1. fcc Fe, substitutional Au dopant (Au_Fe), 1-in-27 replacement: PBEsol+DMFT largest screened d-shell local moment in the paramagnetic phase 1.769 μ_B, maximum instantaneous local moment of a d shell 2.401 μ_B
2. La3IrNi2Zn3 (P-62m): PBEsol+DMFT largest screened d-shell local moment in the paramagnetic phase 0.027 μ_B, maximum instantaneous local moment of a d shell 0.980 μ_B, ratio of the quasiparticle effective mass to the band mass 1.060
3. orthorhombic V2TiMoS8 (Pmm2), P dopant on a S site (P_S) (next to 2 Mo and 1 V), doped with 12.5% phosphorus: PBEsol+DMFT largest screened d-shell local moment in the paramagnetic phase 1.028 μ_B, maximum instantaneous local moment of a d shell 2.008 μ_B
4. Y3NiIn3Sn2 (P-62m), (10-10) surface, 6.5 Å film: PBEsol+DMFT largest screened d-shell local moment in the paramagnetic phase 0.049 μ_B, maximum instantaneous local moment of a d shell 1.005 μ_B, ratio of the quasiparticle effective mass to the band mass 1.035
5. trigonal NbVI6 (P-31m): PBEsol+DMFT largest screened d-shell local moment in the paramagnetic phase 2.851 μ_B, maximum instantaneous local moment of a d shell 3.048 μ_B
6. VCu2, (101)-oriented slab, ~10 Å slab cut parallel to the {331} planes of the cubic parent structure: PBEsol+DMFT largest screened d-shell local moment in the paramagnetic phase 1.020 μ_B, maximum instantaneous local moment of a d shell 2.234 μ_B, ratio of the quasiparticle effective mass to the band mass 1.564
7. tetragonal VPt4 (I4/m): PBEsol+DMFT largest screened d-shell local moment in the paramagnetic phase 0.353 μ_B, maximum instantaneous local moment of a d shell 1.921 μ_B, ratio of the quasiparticle effective mass to the band mass 1.106
8. rhombohedral IrCo2NiAl4 (R-3m): PBEsol+DMFT largest screened d-shell local moment in the paramagnetic phase 0.347 μ_B, maximum instantaneous local moment of a d shell 1.351 μ_B
9. CaCo2Si2, (100)-oriented slab, around 10 angstroms thick, outermost cobalt swapped out for nickel: PBEsol+DMFT largest screened d-shell local moment in the paramagnetic phase 0.132 μ_B, maximum instantaneous local moment of a d shell 1.359 μ_B, ratio of the quasiparticle effective mass to the band mass 1.199
10. tetragonal TiNi8 (I4/mmm), (110) surface, d_slab = 15.8 Å: PBEsol+DMFT largest screened d-shell local moment in the paramagnetic phase 0.355 μ_B, maximum instantaneous local moment of a d shell 1.613 μ_B, ratio of the quasiparticle effective mass to the band mass 2.010
11. triclinic Pd4NiPt (P1): PBEsol+DMFT largest screened d-shell local moment in the paramagnetic phase 0.689 μ_B, maximum instantaneous local moment of a d shell 1.059 μ_B, ratio of the quasiparticle effective mass to the band mass 1.493
12. marcasite RuP2: PBEsol+DMFT largest screened d-shell local moment in the paramagnetic phase 0.044 μ_B, maximum instantaneous local moment of a d shell 1.385 μ_B
13. CsCl-type RhAl, Sc dopant on a Rh site (Sc_Rh), 1-in-16 replacement: PBEsol+DMFT largest screened d-shell local moment in the paramagnetic phase 0.083 μ_B, maximum instantaneous local moment of a d shell 1.135 μ_B
14. tetragonal Ni2CuAl3 (P4/mmm), Au dopant on a Cu site (Au_Cu), 1-in-4 replacement: PBEsol+DMFT largest screened d-shell local moment in the paramagnetic phase 0.037 μ_B, maximum instantaneous local moment of a d shell 0.925 μ_B
15. orthorhombic HfMoGe (Pnma), (001) surface, d_slab = 8.3 Å: PBEsol+DMFT largest screened d-shell local moment in the paramagnetic phase 0.130 μ_B, maximum instantaneous local moment of a d shell 1.788 μ_B, ratio of the quasiparticle effective mass to the band mass 1.070
16. monoclinic NiWO4 (P2_1/c), (001) surface, d_slab = 10.0 Å: PBEsol+DMFT largest screened d-shell local moment in the paramagnetic phase 1.863 μ_B, maximum instantaneous local moment of a d shell 1.907 μ_B
17. tetragonal FeRh2Co (I-4m2), (100) surface, d_slab = 5.5 Å: PBEsol+DMFT largest screened d-shell local moment in the paramagnetic phase 2.737 μ_B, maximum instantaneous local moment of a d shell 2.908 μ_B
18. orthorhombic MnFeGe (Cmcm): PBEsol+DMFT largest screened d-shell local moment in the paramagnetic phase 2.612 μ_B, maximum instantaneous local moment of a d shell 2.991 μ_B
19. Mo3WSe6S2 (Cm): PBEsol+DMFT largest screened d-shell local moment in the paramagnetic phase 0.033 μ_B, maximum instantaneous local moment of a d shell 1.749 μ_B
20. tetragonal SrCoZnP (P4/nmm), neutral Zn-on-Co antisite defect (Zn_Co), 32-atom simulation cell: PBEsol+DMFT largest screened d-shell local moment in the paramagnetic phase 0.299 μ_B, maximum instantaneous local moment of a d shell 1.394 μ_B
21. tetragonal TiPd2Cd (P4/mmm): PBEsol+DMFT largest screened d-shell local moment in the paramagnetic phase 0.559 μ_B, maximum instantaneous local moment of a d shell 1.726 μ_B, ratio of the quasiparticle effective mass to the band mass 1.417
22. ZrFe4Si2 (P42/mnm): PBEsol+DMFT largest screened d-shell local moment in the paramagnetic phase 0.937 μ_B, maximum instantaneous local moment of a d shell 1.988 μ_B, ratio of the quasiparticle effective mass to the band mass 2.272
23. alpha-NiMoO4, Cd dopant on a Ni site (Cd_Ni) (site 1 of 2), 1-in-4 replacement: PBEsol+DMFT largest screened d-shell local moment in the paramagnetic phase 1.860 μ_B, maximum instantaneous local moment of a d shell 1.905 μ_B
24. MnNi2Al4 (R-3m): PBEsol+DMFT largest screened d-shell local moment in the paramagnetic phase 1.831 μ_B, maximum instantaneous local moment of a d shell 2.481 μ_B